First-principles data

When one impact of a neutral 25 eV H atom on surface-fluorinated monoclinic HfO$_{2}$($\bar{1}$11) (F areal density 18.3 nm⁻²) (normal impact, in-plane distance from the aim point 1.14 Å for F (height 1.0 Å) and 1.30 Å for Hf (depth 0.5 Å), sample at 0 K, depths referenced to the topmost host atom, negative outward) is calculated with r2SCAN molecular dynamics (remark: one trajectory, not a mean), the kinetic energy of the projectile (at 0.1 fs) is 25.02 eV, the kinetic energy of the projectile (at 1 fs) is 24.98 eV, the kinetic energy of the projectile (at 2 fs) is 24.73 eV, the kinetic energy of the projectile (at 2.9 fs) is 23.94 eV, the kinetic energy of the projectile (at 3.8 fs) is 23.28 eV and the kinetic energy of the projectile (at 4.8 fs) is 22.69 eV.
We ran r2SCAN molecular dynamics on one impact of a neutral 8 eV He atom on bare W(100) slab (incident along the normal, on a line that passes 0.35 Å from W 1.5 Å below the top and 1.87 Å from W 3.1 Å below the top, slab at 0 K, depths below the host's highest atom, negative above it) (remark: one trajectory, not a mean) and found that its kinetic energy of the projectile (at 0.7 fs) is 7.89 eV, its kinetic energy of the projectile (at 4 fs) is 7.64 eV, its kinetic energy of the projectile (at 7.5 fs) is 7.02 eV, its kinetic energy of the projectile (at 11.1 fs) is 5.80 eV, its kinetic energy of the projectile (at 15.2 fs) is 4.20 eV and its kinetic energy of the projectile (at 20 fs) is 0.78 eV.
When one impact of a neutral 25 eV Cl atom on bare Mo(110) slab (perpendicular impact on a slab at 0 K, lateral offsets of 0.87 Å from an uppermost Mo and 0.84 Å from Mo lying 2.1 Å below the top, depth positive below the highest host atom) is calculated with r2SCAN molecular dynamics (remark: one trajectory, not a mean), the kinetic energy of the projectile (at 0.7 fs) is 27.13 eV, the kinetic energy of the projectile (at 5.9 fs) is 28.18 eV, the kinetic energy of the projectile (at 10.9 fs) is 28.81 eV, the kinetic energy of the projectile (at 16.1 fs) is 23.45 eV, the kinetic energy of the projectile (at 20.6 fs) is 10.80 eV and the kinetic energy of the projectile (at 24.3 fs) is 11.13 eV.
We ran r2SCAN molecular dynamics on one impact of a neutral 15 eV Ar atom on chlorine-terminated silicon (100) in the 2×1 reconstruction (one Cl at each end of every dimer) (incident along the normal, aimed at a point 0.1 Å from the highest atom, which is Cl, on a line that passes 0.10 Å from Cl 1.9 Å above the top and 0.67 Å from Si at the top, slab at 0 K, depths below the host's highest atom, negative above it) (remark: one trajectory, not a mean) and found that its kinetic energy of the projectile (at 103.6 fs) is 0.40 eV and its kinetic energy of the projectile (at 145.6 fs) is 0.39 eV.
When one impact of a neutral 25 eV Ar atom on MoS$_{2}$ monolayer (normal impact on a slab at 0 K, aimed 0.1 Å off center in the widest gap between top atoms, with top S atoms 1.73 and 1.87 Å off the incident axis, signed depth from the topmost host atom, negative outward) is calculated with r2SCAN molecular dynamics (remark: one trajectory, not a mean), the kinetic energy of the projectile (at 1.2 fs) is 25.02 eV, the kinetic energy of the projectile (at 7.1 fs) is 24.86 eV, the kinetic energy of the projectile (at 13.1 fs) is 23.81 eV, the kinetic energy of the projectile (at 19.3 fs) is 20.02 eV, the kinetic energy of the projectile (at 26.5 fs) is 12.31 eV and the kinetic energy of the projectile (at 39.1 fs) is 4.07 eV.
When one impact of a neutral 15 eV Ar atom on bare Ru(0001) (incident along the normal, aimed at a point 0.1 Å from the middle of the widest gap between the top atoms, on a line that passes 1.46 Å from Ru at the top and 1.58 Å from Ru at the top, slab at 0 K, depths below the host's highest atom, negative above it) is calculated with r2SCAN molecular dynamics (remark: one trajectory, not a mean), the kinetic energy of the projectile (at 56.7 fs) is 1.05 eV, the kinetic energy of the projectile (at 76 fs) is 3.41 eV, the kinetic energy of the projectile (at 91.2 fs) is 4.21 eV, the kinetic energy of the projectile (at 105.4 fs) is 4.44 eV, the kinetic energy of the projectile (at 119.4 fs) is 4.48 eV and the kinetic energy of the projectile (at 133.4 fs) is 4.46 eV.
We ran r2SCAN molecular dynamics on one impact of a neutral 25 eV Ar atom on rearranged amorphous Si$_{3}$N$_{4}$ with F and NH (incident along the normal, aimed at a point 0.1 Å from the middle of the widest gap between the top atoms, on a line that passes 0.24 Å from H 1.7 Å below the top and 0.37 Å from N 2.5 Å below the top, slab at 0 K, depths below the host's highest atom, negative above it) (remark: the total energy wasn't well conserved; one trajectory, not a mean; a learned potential made the glass) and found that its kinetic energy of the projectile (at 41.4 fs) is 3.54 eV, its kinetic energy of the projectile (at 57.8 fs) is 2.58 eV, its kinetic energy of the projectile (at 97.6 fs) is 1.87 eV, its kinetic energy of the projectile (at 144.1 fs) is 1.53 eV, its kinetic energy of the projectile (at 184.5 fs) is 2.09 eV and its kinetic energy of the projectile (at 224 fs) is 2.13 eV.
We ran r2SCAN molecular dynamics on one impact of a neutral 14.3 eV Xe atom on bare Pt(111) slab (incident angle 45° (0° = normal), undeflected path 0.44 Å from one Pt and 1.89 Å from a second, both in the top layer, sample at 0 K, depths referenced to the topmost host atom, negative outward) (remark: one trajectory, not a mean) and found that its kinetic energy of the projectile (at 1.3 fs) is 14.37 eV, its kinetic energy of the projectile (at 16.5 fs) is 14.40 eV, its kinetic energy of the projectile (at 30.6 fs) is 14.41 eV, its kinetic energy of the projectile (at 44.8 fs) is 14.27 eV, its kinetic energy of the projectile (at 59.1 fs) is 13.51 eV and its kinetic energy of the projectile (at 74 fs) is 11.65 eV.
When one impact of a neutral 25 eV Ar atom on free sheet of graphene (perpendicular impact on a slab at 0 K, lateral offsets of 1.10 and 1.11 Å from two uppermost C atoms, depth positive below the highest host atom and negative above) is calculated with r2SCAN molecular dynamics (remark: one trajectory, not a mean), the kinetic energy of the projectile (at 72.3 fs) is 1.62 eV and the kinetic energy of the projectile (at 95.7 fs) is 1.63 eV.